| Compound | Space group | Case | Theory | Remark | Result |
|---|---|---|---|---|---|
| kesterite ZnCu2GeTe4 | - | point defect Al_Zn, in the growth that favours it most | r2SCAN+rVV10 with HSE06 band edges | further charges may be stable | defect formation energy ΔHD,q (q = +1, EF = EV) 0.05 eV |
| wurtzite GaN | P63mc, no. 186 | V_Ga-C_N complex | HSE06 hybrid DFT | C_N–v_Ga(+4) can rearrange into a lower defect; C_N–v_Ga(+2) can rearrange into a lower defect; C_N–v_Ga can rearrange into a lower defect | transition level (4+/2+) above Ev 0.50 eV; transition level (4+/2+) below Ec 2.70 eV |
| GdTi6Sn4 | R-3m | (0001) surface, ending in Sn over 3 Ti | r2SCAN meta-GGA | - | change in distance of the outermost Sn atoms from the slab midplane on relaxation 0.16 Å |
| Sc3InS6 | R3 | In on S's site, site 9b at 0.01 0.31 0.1 | r2SCAN with HSE06 band edges | further charges may be stable | free-to-bound emission linewidth at 300 K (hole capture in charge state +2) 0.38 eV |
| (111)-oriented Mo4GaTe4Se4 surface | F-43m, no. 216 | terminated by Ga over Se, from the bulk band edges | HSE06 hybrid DFT | - | EA 5.02 eV |
| Cd2GeSiP4 | I-4, no. 82 | point defect Al_Ge, in the growth that favours it most | r2SCAN with HSE06 band edges | - | defect formation energy ΔHD,q (q = +1, EF = EV) 1.11 eV; defect formation energy ΔHD,q (q = 0, EF = EV) 1.03 eV; defect formation energy ΔHD,q (q = -1, EF = EV) 1.06 eV |
| GdB2 | P6/mmm | (0001) surface, ending in half a plane of Gd over 2 B | r2SCAN meta-GGA | - | μ_loc (topmost Gd atoms) 7.11 Bohr magnetons |
| (112)-oriented SnNi4La2Sb3 surface | P-4m2, no. 115 | terminated by NiSb over La2Ni2SnSb | r2SCAN meta-GGA | - | change in distance of the outermost Ni atoms from the slab midplane on relaxation -0.47 Å; change in distance of the outermost Sb atoms from the slab midplane on relaxation 0.05 Å |